Calculated properties

With transition-state theory on r2SCAN+rVV10 with PBEsol's prefactor, we obtain for a single Ti adatom on Ru(10-10) (remark: this method missed its lab check on barriers; the slab's magnetism may be an artefact) a site-to-site jump frequency per path along the second-easiest direction at 25 °C of 2.6e-06 s⁻¹, a site-to-site jump frequency per path along the second-easiest direction at 100 °C of 0.010 s⁻¹, a site-to-site jump frequency per path along the second-easiest direction at 250 °C of 120 s⁻¹ and a site-to-site jump frequency per path along the second-easiest direction at 400 °C of 23000 s⁻¹.

With r²SCAN, we obtain for a Ga atom (bonded to 4 O; 3.80 Å from the defect) at an O vacancy (charge 0; the missing O was bonded to 2 In and 1 Ga; nearest metals In at 1.7 Å, Ga at 1.8 Å, In at 2.6 Å, Zn at 3.7 Å and Ga at 3.8 Å) in non-crystalline In–Ga–Zn oxide with [In]:[Ga]:[Zn] = 10:1:1 (remark: such values missed their lab check; a learned potential made the glass) a ⁷¹Ga quadrupolar coupling constant C_Q of 15.1 MHz and a η$_{Q}$ of 0.18.

With binary-encounter-Bethe (BEB) theory on G0W0 levels//ωB97X-D3(BJ), we obtain for gaseous Cd(OH) (name: hydroxocadmium) (remark: not checked against measurements) a total electron-impact ionization cross section at 70 eV of 7.11 Å², a total electron-impact ionization cross section at 100 eV of 7.14 Å², a total electron-impact ionization cross section at 200 eV of 6.09 Å², a total electron-impact ionization cross section at 500 eV of 3.85 Å² and a total electron-impact ionization cross section at 1000 eV of 2.41 Å².

Calculations on an O atom (bonded to 1 In, 1 Ga and 1 Zn at 1.84 to 2.08 Å) in non-crystalline In–Ga–Zn oxide with [In]:[Ga]:[Zn] = 1:4:1 (pristine structure from quench run 6) with HSE06 on r2SCAN geometries (remark: such values missed their lab check; a learned potential made the glass) yield a ¹⁷O quadrupole coupling C_Q (eQV_zz/h) of 4.85 MHz.

With HSE06 on r2SCAN geometries, we obtain for an O atom (bonded to 1 In and 3 Ga at 1.95 to 2.19 Å) in amorphous In-Ga-O with In:Ga = 1:2 (pristine structure from quench run 3) (remark: such values missed their lab check; a learned potential made the glass) a ¹⁷O quadrupole coupling C_Q (eQV_zz/h) of 2.62 MHz.

Calculations on an O atom (bonded to 2 In and 2 Ga; 2.91 Å from the defect) at an O vacancy (charge +2; the missing O was bonded to 2 In and 1 Ga; nearest metals In at 2.0 Å, In at 2.3 Å, Ga at 2.5 Å, In at 3.1 Å and In at 3.4 Å) in non-crystalline In–Ga–Zn oxide with [In]:[Ga]:[Zn] = 2:1:1 with LAK on r2SCAN geometries (remark: such values missed their lab check; a learned potential made the glass; includes a lasting rearrangement of the glass) yield a ¹⁷O quadrupole coupling C_Q (eQV_zz/h) of 3.22 MHz.

With HSE, we obtain for Ga on Al's site next to Mg on Al's site in alpha-Al2O3 [R-3c] (charge +1, spin 1, about C1 symmetry, nucleus: O with 3 Al at 1.83 to 1.92 Å and 1 Mg at 1.96 Å, 4.24 Å from the atom with the most spin) a ¹⁷O isotropic hyperfine coupling constant of -5.42 MHz, an A$_{dip}$(¹⁷O) (A∥ = A$_{iso}$ + 2A_dip) of -7.63 MHz, a ∫(ρ↑ − ρ↓) dV over the atom's Voronoi cell of 0.085 electrons, a l = 0 projected spin population in the atom's PAW sphere of 0.002 electrons and an integrated p spin density inside the atomic PAW sphere of 0.076 electrons.

With optB88-vdW//rev-vdW-DF2, we obtain for the CH$_{2}$CC* → CHCC* + H* step on a θ-CuAl$_{2}$(101) slab with mixed Al/Cu termination (remark: not checked against measurements; the surface itself rearranges) an energy change of the surface reaction, each species adsorbed on its own of 0.38 eV.

Calculations on gaseous P2 (name: diphosphorus) with binary-encounter-Bethe (BEB) theory on G0W0 levels//ωB97X-D3(BJ) (remark: this method missed its lab check) yield a peak electron-impact total ionization cross section (TICS) of 7.75 Å².

With ωB97X-D3(BJ), we obtain for the gas-phase formation of SnBrCl$_{3}$ and BBr$_{2}$Cl from SnCl$_{4}$ and BBr$_{3}$ via ligand exchange a TS entropy at 298 K and 1 bar relative to the separated reactants, singlet path of -172.3 J/(mol K) and a zero-point term in the enthalpy of activation for the singlet pathway, referenced to separated reactants of 1.8 kJ/mol.

With HSE, we obtain for silicon incorporated on the phosphorus sublattice in ZB indium(III) phosphide (charge 0, spin 1/2, about Cs symmetry, nucleus: Si with 4 In at 2.55 to 2.65 Å, part of the defect and with the most spin) (remark: sensitive to the k-mesh) a ∫(ρ↑ − ρ↓) dV over the atom's Voronoi cell of 0.280 electrons, a l = 0 projected spin population in the atom's PAW sphere of 0.003 electrons, an integrated p spin density inside the atomic PAW sphere of 0.104 electrons and a N$_{d}$↑ − N$_{d}$↓ in the atom's PAW sphere of 0.002 electrons.

With transition-state theory on r2SCAN+rVV10, we obtain for the etch step (*O)3Si(OH) + H2O(g) + H2O(g) → (*O)2Si(OH)2 + *OH + H2O(g) (H2O breaking the Si-O back bond, with a second H2O as the proton's relay) on α-quartz SiO$_{2}$ (10$\bar{1}$0) slab, vicinal silanol coverage 7.6 nm⁻² (periodic slab with a lateral area of 1.31 nm²) (remark: this method missed its lab check on barriers; a lower path may exist; the products lie above the transition state) a log10 of the rate constant in s⁻¹ for reaction from the adsorbed state at 25 °C of -26.7, a log10 of the rate constant in s⁻¹ for reaction from the adsorbed state at 250 °C of -10.0 and a log10 of the rate constant in s⁻¹ for reaction from the adsorbed state at 600 °C of -1.0.

Calculations on an In atom (bonded to 6 O at 2.07 to 2.35 Å) in amorphous InGaZnO4 (cooled at 3 K/ps) (defect-free, quenched sample 6) with r²SCAN (remark: such values missed their lab check, which had only other elements; a learned potential made the glass) yield a quadrupole coupling constant C_Q of ¹¹⁵In of -241 MHz and a η$_{Q}$ of 0.27.

With HSE, we obtain for rhodium incorporated on the titanium sublattice in rutile titania [P4$_{2}$/mnm, No. 136] (charge +1, spin 1, about Cs symmetry, nucleus: Ti with 6 O at 1.92 to 2.04 Å, 2.99 Å from the atom with the most spin, mean of 2 alike) (remark: not checked against measurements) a C$_{Q}$(⁴⁷Ti) of -21.9 MHz and a quadrupolar asymmetry parameter η$_{Q}$ of 0.30.

With r2SCAN+rVV10, we obtain for the band of the torsion of OH bonded to Ga (mixed with the Ga-O stretch of OH2 bonded to Ga; the 3rd highest in wavenumber of 4 such; one mode per cell) on GaN(0001), with OH on three in four of the top Ga atoms and H2O on the rest (1.0 nm² cell) (remark: not checked against measurements; the slab has an unscreened polarization field) an IR intensity per cell with the field normal to the surface of 0.1 km/mol.

With rev-vdW-DF2, we obtain for solid Al3(CH2SiMe3)6H3 (CH2SiMe3 has SMILES C[Si](C)(C)[CH2-]) (molecular crystal, P21/c, Z = 4 (primitive cell), ordered model of the disordered structure) a volumetric mass density of 0.976 g/cm³ and a lattice constant along the unique axis of 18.999 angstrom.